| Formula | Space group | Case | Functional | Computed bandgap [eV] |
|---|---|---|---|---|
| TlInF3 | I4/mmm | (100) surface, 6.5 Å film | DFT (r2SCAN) | 2.28 |
| In4GaP2As3(100) | C2, #5 | t_film = 4.7 Å | DFT (PBEsol) | 0.00 |
| Ag2HgGeSe3Te | Cm | (010) surface, 12.6 Å film | DFT (LDA) | 0.48 |
| Sr2InSn | Fm-3m, #225 | - | hybrid DFT (HSE06) | 0.00 |
| Pd5Ag(110) | P4/mmm, #123 | t_film = 11.7 Å | DFT (LDA) | 0.00 |
| hafnium zirconate | Pmn21, #31 | - | r2SCANh | 4.49 |
| PdAu4Ag4(110) | I4/mmm, #139 | t_film = 12.2 Å | hybrid DFT (HSE06) | 0.00 |
| LaScP2 | - | (11-20) film, about 12 Å thick (on the ordered crystal's own axes) | hybrid DFT (HSE06) | 0.00 |
| Cs3PSe2S | Cm, #8 | - | DFT (PBEsol) | 1.99 |
| Y2Cd2AlGa | Amm2, #38 | - | DFT (r2SCAN) | 0.00 |
| cadmium carbodiimide(110) | I-42d, #122 | t_film = 13.8 Å | r2SCAN+D3(BJ) | 2.47 |
| Sb3AsS6 | P21/m, #11 | freestanding sheet, 2-layer | HSE06+D3(BJ) | 1.11 |